DFT results

TiZr5N6 (P4/mmm) was studied in hybrid DFT (HSE06), where its calculated E_gap equals 0.00 eV. ZrTiHfN3 (Imm2) (with the lattice vectors of ZrTiNbN3) was studied in hybrid DFT (HSE06), where its calculated E_gap equals 0.00 eV. MgScHf (P3m1) was studied in PBEsol+SOC, where its calculated E_gap equals 0.00 eV. Y2RuNiZn (Imm2) (biaxially strained by +2% in the (001) plane) was studied in DFT (r2SCAN), where its calculated E_gap equals 0.00 eV. Within hybrid DFT (HSE06), RhTe5 (Cmmm) (under 1.5 GPa) is found to have a calculated E_gap of 0.00 eV. Within RS-DDH, MgCdS2 (P3m1) (-1% uniaxial strain along [1-100]) is found to have a calculated E_gap of 3.33 eV. Within r2SCAN+D3(BJ)-ATM, SrIn2O4 (Pnma) is found to have a calculated E_gap of 2.64 eV. In the lab, it shows a band gap of 3.6 eV (tunnel structure). CdHg5Se2Te4 (Cm) (at 2 GPa) was studied in sX-LDA, where its calculated E_gap equals 0.00 eV. Within r2SCAN+SOC, AgTaO3 (R-3c) is found to have a calculated E_gap of 2.25 eV. famatinite Cu3SbS4 (under uniaxial strain of +1% in the [100] direction) was studied in hybrid DFT (HSE06) (remark: doubtful), where its calculated E_gap equals 0.81 eV. Experiment gives unstrained Cu3SbS4 (famatinite, I-42m) a band gap of 0.74 eV (298 K). Within PBEsol+D3(BJ), ordered GaP0.75Sb0.25 (I-42m) is found to have a calculated E_gap of 0.90 eV. Within hybrid DFT (HSE06), ZrNiAl-type YPdAl is found to have a calculated E_gap of 0.00 eV.